Computed values

the La + Ir system (two neutral atoms in free space) (lowest electronic state found, spin-unrestricted) was studied in scalar-relativistic r²SCAN, where its ⟨S²⟩ at 0.4 Å equals 2.02, its ⟨S²⟩ at 0.45 Å equals 6.01, its ⟨S²⟩ at 0.5 Å equals 2.01, its ⟨S²⟩ at 0.6 Å equals 6.01, its ⟨S²⟩ at 0.7 Å equals 6.02 and its ⟨S²⟩ at 0.8 Å equals 6.01.

the Sb + Tl system (two neutral atoms in free space) (lowest electronic state found, spin-unrestricted) was studied in scalar-relativistic r²SCAN, where its ⟨S²⟩ at 1.5 Å equals 0.00, its ⟨S²⟩ at 1.6 Å equals 0.00, its ⟨S²⟩ at 1.8 Å equals 0.00, its ⟨S²⟩ at 2 Å equals 0.00, its ⟨S²⟩ at 2.2 Å equals 2.01 and its ⟨S²⟩ at 2.4 Å equals 2.01.

Within scalar-relativistic r²SCAN, the Br + Sr system (two neutral atoms in free space) (lowest electronic state found, spin-unrestricted) is found to have a ⟨S²⟩ at 2.2 Å of 0.75 and a ⟨S²⟩ at 2.4 Å of 0.75.

the Cl + Pd system (two neutral atoms in free space) (lowest electronic state found, spin-unrestricted) was studied in scalar-relativistic r²SCAN, where its ⟨S²⟩ at 0.25 Å equals 0.77, its ⟨S²⟩ at 0.3 Å equals 3.76, its ⟨S²⟩ at 0.35 Å equals 0.76, its ⟨S²⟩ at 0.4 Å equals 0.75, its ⟨S²⟩ at 0.45 Å equals 0.75 and its ⟨S²⟩ at 0.5 Å equals 0.75.

Within scalar-relativistic r²SCAN, the Ti + Tc system (two neutral atoms in free space) (lowest electronic state found, spin-unrestricted) is found to have a ⟨S²⟩ at 0.6 Å of 0.76, a ⟨S²⟩ at 0.7 Å of 0.75, a ⟨S²⟩ at 0.8 Å of 0.75, a ⟨S²⟩ at 0.9 Å of 0.75, a ⟨S²⟩ at 1 Å of 0.75 and a ⟨S²⟩ at 1.1 Å of 0.75.

the Al + Ca system (two neutral atoms in free space) (lowest electronic state found, spin-unrestricted) was studied in scalar-relativistic r²SCAN, where its ⟨S²⟩ at 0.15 Å equals 3.75, its ⟨S²⟩ at 0.2 Å equals 0.75, its ⟨S²⟩ at 0.25 Å equals 0.75, its ⟨S²⟩ at 0.3 Å equals 0.75, its ⟨S²⟩ at 0.35 Å equals 0.75 and its ⟨S²⟩ at 0.4 Å equals 0.75.

Within scalar-relativistic r²SCAN, the Kr + Mo system (two neutral atoms in free space) (lowest electronic state found, spin-unrestricted) is found to have a ⟨S²⟩ at 0.3 Å of 2.01, a ⟨S²⟩ at 0.35 Å of 0.00, a ⟨S²⟩ at 0.4 Å of 0.00, a ⟨S²⟩ at 0.45 Å of 0.00, a ⟨S²⟩ at 0.5 Å of 2.01 and a ⟨S²⟩ at 0.6 Å of 2.01.

the V + Au system (two neutral atoms in free space) (lowest electronic state found, spin-unrestricted) was studied in scalar-relativistic r²SCAN, where its ⟨S²⟩ at 2.2 Å equals 6.02.

Within scalar-relativistic r²SCAN, the Cd + Re system (two neutral atoms in free space) (lowest electronic state found, spin-unrestricted) is found to have a ⟨S²⟩ at 0.4 Å of 4.68, a ⟨S²⟩ at 0.45 Å of 0.75, a ⟨S²⟩ at 0.5 Å of 0.75, a ⟨S²⟩ at 0.6 Å of 1.66, a ⟨S²⟩ at 0.7 Å of 3.76 and a ⟨S²⟩ at 0.8 Å of 3.76.

Within scalar-relativistic r²SCAN, the Sc + Tl system (two neutral atoms in free space) (lowest electronic state found, spin-unrestricted) is found to have a ⟨S²⟩ at 0.7 Å of 6.02, a ⟨S²⟩ at 0.8 Å of 6.02, a ⟨S²⟩ at 0.9 Å of 6.02, a ⟨S²⟩ at 1 Å of 2.01, a ⟨S²⟩ at 1.1 Å of 2.01 and a ⟨S²⟩ at 1.2 Å of 6.01.

Within scalar-relativistic r²SCAN, a free pair of neutral molybdenum atoms (lowest electronic state found, spin-unrestricted) is found to have a ⟨S²⟩ at 0.3 Å of 2.01, a ⟨S²⟩ at 0.35 Å of 0.00, a ⟨S²⟩ at 0.4 Å of 1.77, a ⟨S²⟩ at 0.45 Å of 2.00, a ⟨S²⟩ at 0.5 Å of 2.02 and a ⟨S²⟩ at 0.6 Å of 2.01.

the Li + Se system (two neutral atoms in free space) (lowest electronic state found, spin-unrestricted) was studied in scalar-relativistic r²SCAN, where its ⟨S²⟩ at 1.4 Å equals 0.75, its ⟨S²⟩ at 1.5 Å equals 0.76, its ⟨S²⟩ at 1.6 Å equals 0.76, its ⟨S²⟩ at 1.8 Å equals 0.75 and its ⟨S²⟩ at 2 Å equals 0.75.

Within scalar-relativistic r²SCAN, the C + Sb system (two neutral atoms in free space) (lowest electronic state found, spin-unrestricted) (remark: the basis may hold a barely bound electron too tightly) is found to have a ⟨S²⟩ at 0.15 Å of 0.75.

Within scalar-relativistic r²SCAN, the Nb + Sb system (two neutral atoms in free space) (lowest electronic state found, spin-unrestricted) is found to have a ⟨S²⟩ at 0.8 Å of 0.00, a ⟨S²⟩ at 0.9 Å of 0.00, a ⟨S²⟩ at 1 Å of 0.00, a ⟨S²⟩ at 1.1 Å of 0.00, a ⟨S²⟩ at 1.2 Å of 0.00 and a ⟨S²⟩ at 1.3 Å of 2.01.

the Na + Si system (two neutral atoms in free space) (lowest electronic state found, spin-unrestricted) was studied in scalar-relativistic r²SCAN, where its ⟨S²⟩ at 0.35 Å equals 0.75, its ⟨S²⟩ at 0.4 Å equals 0.76, its ⟨S²⟩ at 0.45 Å equals 0.76, its ⟨S²⟩ at 0.5 Å equals 0.76, its ⟨S²⟩ at 0.6 Å equals 0.77 and its ⟨S²⟩ at 0.7 Å equals 0.76.

an isolated pair of neutral Cl and Os atoms (lowest electronic state found, spin-unrestricted) was studied in scalar-relativistic r²SCAN, where its ⟨S²⟩ at 1.3 Å equals 0.76, its ⟨S²⟩ at 1.4 Å equals 0.77, its ⟨S²⟩ at 1.5 Å equals 3.78, its ⟨S²⟩ at 1.6 Å equals 3.78, its ⟨S²⟩ at 1.8 Å equals 3.78 and its ⟨S²⟩ at 2 Å equals 3.79.

the Ca + Ni system (two neutral atoms in free space) (lowest electronic state found, spin-unrestricted) was studied in scalar-relativistic r²SCAN, where its ⟨S²⟩ at 1.8 Å equals 0.00 and its ⟨S²⟩ at 2 Å equals 0.00.

the N + Na system (two neutral atoms in free space) (lowest electronic state found, spin-unrestricted) was studied in scalar-relativistic r²SCAN, where its ⟨S²⟩ at 0.7 Å equals 0.00, its ⟨S²⟩ at 0.8 Å equals 0.00, its ⟨S²⟩ at 0.9 Å equals 0.00, its ⟨S²⟩ at 1 Å equals 0.00, its ⟨S²⟩ at 1.1 Å equals 0.00 and its ⟨S²⟩ at 1.2 Å equals 0.00.

Within scalar-relativistic r²SCAN, the Cr + Te system (two neutral atoms in free space) (lowest electronic state found, spin-unrestricted) is found to have a ⟨S²⟩ at 2.2 Å of 6.47.

the Cu + La system (two neutral atoms in free space) (lowest electronic state found, spin-unrestricted) was studied in scalar-relativistic r²SCAN, where its ⟨S²⟩ at 2.2 Å equals 2.02.

Within scalar-relativistic r²SCAN, the N + Ti system (two neutral atoms in free space) (lowest electronic state found, spin-unrestricted) is found to have a ⟨S²⟩ at 0.35 Å of 0.75, a ⟨S²⟩ at 0.4 Å of 0.75, a ⟨S²⟩ at 0.45 Å of 3.75, a ⟨S²⟩ at 0.5 Å of 3.75, a ⟨S²⟩ at 0.6 Å of 3.75 and a ⟨S²⟩ at 0.7 Å of 3.75.

Within scalar-relativistic r²SCAN, the V + I system (two neutral atoms in free space) (lowest electronic state found, spin-unrestricted) is found to have a ⟨S²⟩ at 0.3 Å of 1.00, a ⟨S²⟩ at 0.35 Å of 1.02, a ⟨S²⟩ at 0.4 Å of 2.00, a ⟨S²⟩ at 0.45 Å of 2.01, a ⟨S²⟩ at 0.5 Å of 2.01 and a ⟨S²⟩ at 0.6 Å of 2.02.

the Rb + Cs system (two neutral atoms in free space) (lowest electronic state found, spin-unrestricted) was studied in scalar-relativistic r²SCAN, where its ⟨S²⟩ at 1.4 Å equals 2.41, its ⟨S²⟩ at 1.5 Å equals 2.00, its ⟨S²⟩ at 1.6 Å equals 0.00, its ⟨S²⟩ at 1.8 Å equals 0.00, its ⟨S²⟩ at 2 Å equals 0.00 and its ⟨S²⟩ at 2.2 Å equals 0.00.

the Ca + Co system (two neutral atoms in free space) (lowest electronic state found, spin-unrestricted) was studied in scalar-relativistic r²SCAN, where its ⟨S²⟩ at 1.8 Å equals 0.91 and its ⟨S²⟩ at 2 Å equals 1.00.

Within scalar-relativistic r²SCAN, the Ca + Cu system (two neutral atoms in free space) (lowest electronic state found, spin-unrestricted) is found to have a ⟨S²⟩ at 1.8 Å of 0.76, a ⟨S²⟩ at 2 Å of 0.76 and a ⟨S²⟩ at 2.2 Å of 0.76.

Within scalar-relativistic r²SCAN, the Ne + Ru system (two neutral atoms in free space) (lowest electronic state found, spin-unrestricted) is found to have a ⟨S²⟩ at 1.8 Å of 6.00, a ⟨S²⟩ at 2 Å of 6.00, a ⟨S²⟩ at 2.2 Å of 6.00, a ⟨S²⟩ at 2.4 Å of 6.00, a ⟨S²⟩ at 2.6 Å of 6.00 and a ⟨S²⟩ at 2.8 Å of 6.00.

the Ca + Cs system (two neutral atoms in free space) (lowest electronic state found, spin-unrestricted) was studied in scalar-relativistic r²SCAN, where its ⟨S²⟩ at 2 Å equals 0.78, its ⟨S²⟩ at 2.2 Å equals 0.82, its ⟨S²⟩ at 2.4 Å equals 0.86, its ⟨S²⟩ at 2.6 Å equals 0.89, its ⟨S²⟩ at 2.8 Å equals 0.91 and its ⟨S²⟩ at 3 Å equals 0.92.

the N + In system (two neutral atoms in free space) (lowest electronic state found, spin-unrestricted) was studied in scalar-relativistic r²SCAN, where its ⟨S²⟩ at 0.45 Å equals 0.00, its ⟨S²⟩ at 0.5 Å equals 0.00, its ⟨S²⟩ at 0.6 Å equals 0.00, its ⟨S²⟩ at 0.7 Å equals 0.00, its ⟨S²⟩ at 0.8 Å equals 0.00 and its ⟨S²⟩ at 0.9 Å equals 0.00.

Within scalar-relativistic r²SCAN, the H + Br system (two neutral atoms in free space) (lowest electronic state found, spin-unrestricted) is found to have a ⟨S²⟩ at 0.05 Å of 0.00, a ⟨S²⟩ at 0.07 Å of 0.00, a ⟨S²⟩ at 0.1 Å of 0.00, a ⟨S²⟩ at 0.125 Å of 0.00, a ⟨S²⟩ at 0.15 Å of 0.00 and a ⟨S²⟩ at 0.2 Å of 0.00.

the La + Au system (two neutral atoms in free space) (lowest electronic state found, spin-unrestricted) was studied in scalar-relativistic r²SCAN, where its ⟨S²⟩ at 0.9 Å equals 2.03, its ⟨S²⟩ at 1 Å equals 2.01, its ⟨S²⟩ at 1.1 Å equals 2.02, its ⟨S²⟩ at 1.2 Å equals 2.03, its ⟨S²⟩ at 1.3 Å equals 2.02 and its ⟨S²⟩ at 1.4 Å equals 2.02.

Within scalar-relativistic r²SCAN, the Hf + Bi system (two neutral atoms in free space) (lowest electronic state found, spin-unrestricted) is found to have a ⟨S²⟩ at 1 Å of 0.75, a ⟨S²⟩ at 1.1 Å of 3.76, a ⟨S²⟩ at 1.2 Å of 3.76, a ⟨S²⟩ at 1.3 Å of 3.76, a ⟨S²⟩ at 1.4 Å of 3.77 and a ⟨S²⟩ at 1.5 Å of 1.20.

Within scalar-relativistic r²SCAN, the As + Ru system (two neutral atoms in free space) (lowest electronic state found, spin-unrestricted) is found to have a ⟨S²⟩ at 0.7 Å of 0.76, a ⟨S²⟩ at 0.8 Å of 3.76, a ⟨S²⟩ at 0.9 Å of 3.76, a ⟨S²⟩ at 1 Å of 3.76, a ⟨S²⟩ at 1.1 Å of 0.75 and a ⟨S²⟩ at 1.2 Å of 0.75.